Calculated properties

BaAuZnSn2 [I-4m2] was studied in r2SCAN meta-GGA, where its Im ε_inter at ħω = 0.5 eV equals 33, its Im ε_inter at ħω = 0.75 eV equals 12, its Im ε_inter at ħω = 1 eV equals 8.0, its Im ε_inter at ħω = 1.25 eV equals 14, its Im ε_inter at ħω = 1.5 eV equals 17 and its Im ε_inter at ħω = 2 eV equals 22.

Within r2SCAN+rVV10, BaAsN [C2/m] is found to have an Im ε_inter at ħω = 3 eV of 5.1 and an Im ε_inter at ħω = 5 eV of 6.9.

CuScZrSe4 [Imma] was studied in r2SCAN meta-GGA, where its Im ε_inter at ħω = 3 eV equals 5.8 and its Im ε_inter at ħω = 5 eV equals 7.9.

Within r2SCAN meta-GGA, La2Au3Zn4Ge [P-4m2] is found to have an Im ε_inter at ħω = 0.5 eV of 95, an Im ε_inter at ħω = 0.75 eV of 54, an Im ε_inter at ħω = 1 eV of 32, an Im ε_inter at ħω = 1.25 eV of 28, an Im ε_inter at ħω = 1.5 eV of 27 and an Im ε_inter at ħω = 2 eV of 17.

GdCr2Si2 [I4/mmm] was studied in r2SCAN meta-GGA, where its Im ε_inter at ħω = 0.5 eV equals 13, its Im ε_inter at ħω = 0.75 eV equals 24, its Im ε_inter at ħω = 1 eV equals 20, its Im ε_inter at ħω = 1.25 eV equals 16, its Im ε_inter at ħω = 1.5 eV equals 13 and its Im ε_inter at ħω = 2 eV equals 25.

Within r2SCAN meta-GGA, Mg4AgAl [I422] is found to have an Im ε_inter at ħω = 0.5 eV of 136, an Im ε_inter at ħω = 0.75 eV of 70, an Im ε_inter at ħω = 1 eV of 65, an Im ε_inter at ħω = 1.25 eV of 47, an Im ε_inter at ħω = 1.5 eV of 29 and an Im ε_inter at ħω = 2 eV of 15.

Within r2SCAN meta-GGA, Hf2TiB2 [Immm] is found to have an Im ε_inter at ħω = 0.5 eV of 61, an Im ε_inter at ħω = 0.75 eV of 43, an Im ε_inter at ħω = 1 eV of 36, an Im ε_inter at ħω = 1.25 eV of 29, an Im ε_inter at ħω = 1.5 eV of 24 and an Im ε_inter at ħω = 2 eV of 19.

YCu2Zn4 [I4/mmm] was studied in r2SCAN meta-GGA, where its Im ε_inter at ħω = 3 eV equals 16 and its Im ε_inter at ħω = 5 eV equals 6.4.

Within r2SCAN meta-GGA, KLi6RhO6 [R-3m] is found to have an Im ε_inter at ħω = 3 eV of 0.17 and an Im ε_inter at ħω = 5 eV of 3.8.

W2MoCoB3 [Cmcm] was studied in r2SCAN meta-GGA, where its Im ε_inter at ħω = 3 eV equals 16 and its Im ε_inter at ħω = 5 eV equals 14.

InGa5Al [P4/mmm] was studied in r2SCAN meta-GGA, where its Im ε_inter at ħω = 3 eV equals 7.9 and its Im ε_inter at ħω = 5 eV equals 1.5.

Within r2SCAN meta-GGA, CuAuSe4 [P2/c] is found to have an Im ε_inter at ħω = 3 eV of 10 and an Im ε_inter at ħω = 5 eV of 7.7.

Within r2SCAN meta-GGA, La2Ni3P4 [P-4m2] is found to have an Im ε_inter at ħω = 0.5 eV of 36, an Im ε_inter at ħω = 0.75 eV of 24, an Im ε_inter at ħω = 1 eV of 17, an Im ε_inter at ħω = 1.25 eV of 16, an Im ε_inter at ħω = 1.5 eV of 15 and an Im ε_inter at ħω = 2 eV of 15.

Mg2NiRuSb2 [Ibam] was studied in r2SCAN meta-GGA, where its Im ε_inter at ħω = 3 eV equals 11 and its Im ε_inter at ħω = 5 eV equals 7.2.

Y2InSi [P21/m] was studied in r2SCAN meta-GGA, where its Im ε_inter at ħω = 0.5 eV equals 26, its Im ε_inter at ħω = 0.75 eV equals 25, its Im ε_inter at ħω = 1 eV equals 15, its Im ε_inter at ħω = 1.25 eV equals 13, its Im ε_inter at ħω = 1.5 eV equals 13 and its Im ε_inter at ħω = 2 eV equals 12.

VRhIr4 [Cmmm] was studied in r2SCAN meta-GGA, where its Im ε_inter at ħω = 0.5 eV equals 147, its Im ε_inter at ħω = 0.75 eV equals 119, its Im ε_inter at ħω = 1 eV equals 75, its Im ε_inter at ħω = 1.25 eV equals 69, its Im ε_inter at ħω = 1.5 eV equals 56 and its Im ε_inter at ħω = 2 eV equals 46.